First-principles data

We ran DFT (LDA) on the point defect Ni_Ga in D03 GaFe3 (space group Fm-3m) (1 in 8) and found that its density of states N(E) averaged over approximately EF ± 0.4 eV is 1.120 states/eV per atom, its degree of spin polarisation around EF is -31.34 %, its net spin magnetisation per cell is 50.25 Bohr magnetons and its highest spin magnetic moment among all atomic sites is 2.401 Bohr magnetons.
We ran DFT-HSE06 on orthorhombic In4PdIrBa2(010) surface (space group Amm2) (6.8 Å film) and found that its density of states N(E) averaged over approximately EF ± 0.2 eV is 0.355 states/eV per atom.
When a neutral Cl vacancy (site 1 of 2) in KYIn2Cl6 (space group R3) (30-atom cell, from the pure elements) is calculated with DFT-PBEsol, the E_form is 3.97 eV.
We ran DFT-HSE06 on orthorhombic AlPt4Sc2Si(010) surface (space group Amm2) (5.3 Å film) (remark: doubtful) and found that its density of states N(E) averaged over approximately EF ± 0.2 eV is 0.431 states/eV per atom.
We ran DD-RSH-CAM on Na substituting for Zn in wurtzite ZnS (space group P63mc) (1 in 18) and found that its calculated largest gap near EF is 3.335 eV, its net spin magnetisation per cell is 1 Bohr magnetons and its highest spin magnetic moment among all atomic sites is 0.080 Bohr magnetons. Measurements on undoped ZnS (2H, P63mc) find a band gap of 3.91 eV (2 K, gap at Gamma).
We ran r²SCAN-L on the point defect Bi_Sn in monoclinic Sn2Pd5 (space group C2/c) (1 in 8) (remark: doubtful: it includes the strain energy of another functional's geometry) and found that its substitution energy E_sub is 0.84 eV.
We ran DFT-r2SCAN on the (100) surface of BaFe2Si2 (space group I4/mmm) (8.1 Å film) and found that its net spin moment is 0.78 μ_B/atom.
When the point defect Hg_In (5-fold site) in triclinic Ga4In7Sr3 (space group P-1) (1 in 14) is calculated with DFT-PBEsol, the density of states N(E) averaged over approximately EF ± 0.4 eV is 0.372 states/eV per atom.
We ran DFT-PBEsol on monoclinic Hg7ZnMg2S6Se4 (space group C2) and found that its volume per atom is 25.6 Å³ per atom.
When Ba3LaO4 (space group Pmn21) is calculated with DFT-PBEsol, the density of states N(E) averaged over approximately EF ± 0.4 eV is 0.443 states/eV per atom.
We ran DFT-r2SCAN on Nb3As2P (space group Imm2) and found that its density of states N(E) averaged over approximately EF ± 0.4 eV is 0.244 states/eV per atom.
We ran r²SCAN+SOC on the point defect v_Sn^{×} in monoclinic SnPt4 (space group C2/c) (30-atom cell, Pt-rich) (remark: doubtful: it includes the strain energy of another functional's geometry) and found that its E_form is 1.39 eV.
When the point defect v_Y^{×} (3-fold site) in rhombohedral Y3Se2 (space group R-3m) (35-atom cell, Y-rich) is calculated with DFT-r2SCAN, the E_form is 2.09 eV.
We ran PBE0 on orthorhombic Sn3GeSe4 (space group Cmc2_1) and found that its calculated band gap is 1.97 eV.
We ran r²SCANh on rhombohedral cesium hexafluoroosmate(V) (CsOsF6) (space group R-3m) and found that its highest spin magnetic moment among all atomic sites is 2.338 Bohr magnetons and its median energy of optical transitions is 11.02 eV.
When the point defect Cu_Ni in cubic Al2NiW (space group Fm-3m) (1 in 8) is calculated with DFT (LDA) (remark: doubtful: it includes the strain energy of another functional's geometry), the substitution energy E_sub is 0.62 eV.
When CsLi3Nb4S12 (space group Im-3) is calculated with MACE-MPA-0 (machine-learned potential), the Poisson's ratio (Voigt–Reuss–Hill average) is 0.305, the vL (polycrystal) is 4.989 km/s, the transverse elastic wave velocity in the polycrystal is 2.641 km/s and the θD^el is 320.3 K.
We ran DFT-r2SCAN on tetragonal CoHfSi(100) surface (space group P4/nmm) (5.5 Å film) and found that its E_vac − EF is 4.17 eV.
We ran r²SCAN+SOC on the point defect Ta_Sc in hexagonal Al2Ag3Sc (space group P6_3/mmc) (1 in 6) and found that its density of states N(E) averaged over approximately EF ± 0.4 eV is 0.416 states/eV per atom.
When the point defect v_Zn^{×} (site 1 of 3) in orthorhombic GaZn5Ca6 (space group Cmmm) (36-atom cell, from the pure elements) is calculated with DFT-HSE06 (remark: doubtful: it includes the strain energy of another functional's geometry), the E_form is 0.59 eV.
We ran r²SCAN+D3(BJ) on a sheet of PdCo2Ta4Se12 (space group C2/m) (2 layers) and found that its calculated band gap is 0.00 eV.
When orthorhombic RuMn5Nb6(001) surface (space group Immm) (6.5 Å film) is calculated with MS-B86bl (remark: doubtful: it includes the strain energy of another functional's geometry), the E_surf is 2.75 J m-2.
We ran HISS on tetragonal CuAgSc4 (space group P4/mmm) and found that its calculated band gap is 0.00 eV.
We ran DFT-PBEsol on the point defect Cu_Pt (site 3 of 4) in tetragonal In2Pt9Mo (space group P4/mmm) (1 in 18) and found that its density of states N(E) averaged over approximately EF ± 0.4 eV is 0.589 states/eV per atom.